Ge(110), with one F on each top Ge atom, etch step (*Ge)(*GeF)GeF2 + Cl2(g) → (*Ge)GeClF2 + *GeClF (Cl2 breaking the Ge-Ge chain bond; once the site has reacted with 1 F2), 1.36 nm² cell | ωB97M-V//r2SCAN+rVV10 (remark: not checked against measurements) | reaction energy relative to the separated reactants -2.90 eV
cyclo[CH(CH3)CH2N(CH3)2SiO]* ring-opening to SiN(CH2CH(CH3)(O))(CH3)2* over Ni(111) | rev-vdW-DF2 (remark: not checked against measurements) | ΔrE for separately adsorbed species 1.00 eV
α-quartz SiO2(0001) at a coverage of 9.7 F nm⁻², etch step (*O)SiF3 + *Si-F → *O-*Si + SiF4(g) (SiF4 leaving, with a neighbour's F; once the site has reacted with 1 HF), simulation box with 1.44 nm² in-plane area | RPBE//r2SCAN+rVV10 (remark: not checked against measurements) | reaction energy to the pre-desorption adsorbed state 1.79 eV
reaction AlH2(N(CH3)3)* → AlH2* + N(CH3)3* on Al-terminated D023-ZrAl3(110) | RPBE//rev-vdW-DF2 (remark: this method puts whole depositions too far uphill) | ΔrE for separately adsorbed species 0.08 eV
Ru(10-10) with 4.4 F per nm² on its terrace, etch step *RuO3 + *F → RuO3F(g) (the Ru is an adatom, and takes F from the terrace), 0.92 nm² cell | r2SCAN+rVV10 (remark: not checked against measurements; its electronic state is in doubt; r2SCAN+rVV10's magnetism here may be an artefact) | energy change of the surface reaction up to the adsorbed products, without desorption -0.27 eV
HfSi(210) surface reaction SiF3I* → SiF3* + I* (Si-terminated slab, cell edges b < c < a) | RPBE//rev-vdW-DF2 (remark: not checked against measurements) | ΔrE for separately adsorbed species -1.12 eV
H transfer from adsorbed CH3C(CH2)NCH2 to the Ni/Si-terminated NiSi(010) surface (unit cell with b < a < c) to give CH3C(CH2)NCH* and H* | rev-vdW-DF2 (remark: not checked against measurements) | ΔrE for separately adsorbed species 0.58 eV
the reaction SiH2N(CH3)2* → SiHN(CH3)2* + H* on Si/Ti-terminated Ti5Si3(0001) | optB88-vdW//rev-vdW-DF2 (remark: not checked against measurements; the program warned about an electronic state) | ΔrE for separately adsorbed species -0.73 eV